Computed values

At the rev-vdW-DF2 level, H₂ on CH₂CHCH₂-precovered Mo(110) (2.7 CH₂CHCH₂/nm²) (1.12 nm² cell) (remark: this method missed its lab check on clean surfaces; it may split as it lands) shows an adsorption energy difference from the bare surface (positive if weaker) of 0.00 eV.
At the rev-vdW-DF2 level, Ru(tmm)(CO)3 adsorbed on Ru(0001) precovered with 3.1 tmm per nm² (1.59 nm² cell, tmm: trimethylenemethane) (remark: this method missed its lab check on clean surfaces; an adsorbed state may be short-lived; it binds differently on the clean surface) shows an adsorption energy difference from the bare surface (positive if weaker) of 2.93 eV.
At the rev-vdW-DF2 level, H₂/Rh(111) with 2.5 acac nm⁻² preadsorbed (1.57 nm² cell, acac: acetylacetonate) (remark: this method missed its lab check on clean surfaces; it may split as it lands; the clean surface's cell may differ in width) shows an adsorption energy difference from the bare surface (positive if weaker) of 0.12 eV.